Calculated properties

one Ir adatom on the Cu(110) surface biaxially compressed by 3% by transition-state theory on PBEsol with r²SCAN+rVV10's prefactor (remark: not checked against measurements; the adatom is metastable, as it's lower once it enters or rearranges the surface; the adatom is partly embedded, or the surface buckles under it; the prefactor is assumed, and may be tenfold off) => single-path hopping rate in the most favorable direction at 25 °C 3.7e+07 s⁻¹, single-path hopping rate in the most favorable direction at 100 °C 4e+08 s⁻¹, single-path hopping rate in the most favorable direction at 250 °C 5.9e+09 s⁻¹, single-path hopping rate in the most favorable direction at 400 °C 2.7e+10 s⁻¹
lone Ir adatom on an W-doped Ir(111) surface (1/4 of top-layer sites substituted) by transition-state theory on RPBE with r²SCAN+rVV10's prefactor (remark: not checked against measurements; the added element's arrangement is assumed) => single-path hopping rate in the most favorable direction at 25 °C 2.4e-05 s⁻¹, single-path hopping rate in the most favorable direction at 100 °C 0.065 s⁻¹, single-path hopping rate in the most favorable direction at 250 °C 530 s⁻¹, single-path hopping rate in the most favorable direction at 400 °C 78000 s⁻¹
single adatom of W on Mo(110) with one quarter of its top-layer sites taken by In by transition-state theory on RPBE with r²SCAN+rVV10's prefactor (remark: not checked against measurements; the added element's arrangement is assumed) => single-path hopping rate in the most favorable direction at 25 °C 1e-23 s⁻¹, single-path hopping rate in the most favorable direction at 100 °C 1.7e-16 s⁻¹, single-path hopping rate in the most favorable direction at 250 °C 2.9e-08 s⁻¹, single-path hopping rate in the most favorable direction at 400 °C 0.0011 s⁻¹
isolated Rh adatom on Rh(111) by transition-state theory on r²SCAN+rVV10 with PBEsol's prefactor (remark: this method missed its lab check on barriers; functionals disagree on its spin; the slab's magnetism may be an artefact) => single-path hopping rate in the most favorable direction at 25 °C 1.1e+10 s⁻¹, single-path hopping rate in the most favorable direction at 100 °C 3.3e+10 s⁻¹
single Y atom adsorbed on monolayer MoS₂ by transition-state theory on r²SCAN+rVV10 (remark: this method missed its lab check on barriers; the search for paths was incomplete; a saddle lies slightly off the traced path) => single-path hopping rate in the most favorable direction at 25 °C 6.3e+06 s⁻¹, single-path hopping rate in the most favorable direction at 100 °C 9.5e+07 s⁻¹, single-path hopping rate in the most favorable direction at 250 °C 2.1e+09 s⁻¹, single-path hopping rate in the most favorable direction at 400 °C 1.2e+10 s⁻¹
single adatom of Mo on W(110) with one quarter of its top-layer sites taken by Co by transition-state theory on RPBE with PBEsol's prefactor (remark: not checked against measurements; the added element's arrangement is assumed) => single-path hopping rate in the most favorable direction at 25 °C 5.4e-07 s⁻¹, single-path hopping rate in the most favorable direction at 100 °C 0.0032 s⁻¹, single-path hopping rate in the most favorable direction at 250 °C 63 s⁻¹, single-path hopping rate in the most favorable direction at 400 °C 15000 s⁻¹
Ru/Cu(2 ML)/Ru(0001) with the overlayer pseudomorphic, single adatom by transition-state theory on r²SCAN+rVV10 (remark: not checked against measurements; the adatom is metastable, as it's lower once it enters or rearranges the surface; the added element's arrangement is assumed; the prefactor is assumed, and may be tenfold off) => single-path hopping rate in the most favorable direction at 25 °C 3e+08 s⁻¹, single-path hopping rate in the most favorable direction at 100 °C 2.8e+09 s⁻¹, single-path hopping rate in the most favorable direction at 250 °C 3.8e+10 s⁻¹, single-path hopping rate in the most favorable direction at 400 °C 1.7e+11 s⁻¹
a single Cu adatom on Co(0001) under 3% of biaxial compression by transition-state theory on RPBE (remark: not checked against measurements; only a scale, as the barrier is under 3 kT) => single-path hopping rate in the most favorable direction at 25 °C 2.4e+11 s⁻¹, single-path hopping rate in the most favorable direction at 100 °C 3.5e+11 s⁻¹, single-path hopping rate in the most favorable direction at 250 °C 5.4e+11 s⁻¹, single-path hopping rate in the most favorable direction at 400 °C 6.8e+11 s⁻¹
Cu adatom on bare TiC(100) by transition-state theory on RPBE with r²SCAN+rVV10's prefactor (remark: the same calculation in r2SCAN+rVV10 missed its lab check on barriers) => single-path hopping rate in the most favorable direction at 25 °C 5.9e+07 s⁻¹, single-path hopping rate in the most favorable direction at 100 °C 3.8e+08 s⁻¹, single-path hopping rate in the most favorable direction at 250 °C 3.1e+09 s⁻¹, single-path hopping rate in the most favorable direction at 400 °C 1e+10 s⁻¹
single Cu adatom on clean NiSi(010) (Pnma setting with b as the shortest axis) by transition-state theory on rev-vdW-DF2 with r²SCAN+rVV10's prefactor (remark: the same calculation in r2SCAN+rVV10 missed its lab check on barriers; the adatom is metastable, as it's lower once it enters or rearranges the surface; the thin slab distorts; the surface is metastable, as it has a lower form) => single-path hopping rate in the most favorable direction at 25 °C 30000 s⁻¹, single-path hopping rate in the most favorable direction at 100 °C 1.3e+06 s⁻¹, single-path hopping rate in the most favorable direction at 250 °C 9.4e+07 s⁻¹, single-path hopping rate in the most favorable direction at 400 °C 1e+09 s⁻¹